Computed values

HISS gives a Se vacancy with added 2 F near the interface of amorphous Al2O3 on monolayer WSe2 (z = 1.6 Å into the WSe2 monolayer, with z = 0 at interface 1) (remark: one site in one model; includes a wider rearrangement of the stack; the same calculation in HSE06 missed its lab check) a transition level above valence band of monolayer WSe2 (0/-1) of 0.95 eV.

r²SCAN+rVV10 gives an O vacancy near the interface of amorphous HfO2 on one-layer WSe2 (d = 5.2 Å from interface 1 into a-HfO2, local coordination 4 × Hf) (remark: one site in one model; a metastable level in HSE06; the same calculation in HSE06 missed its lab check) a transition level above valence band of monolayer WSe2 (+1/0) of 0.95 eV.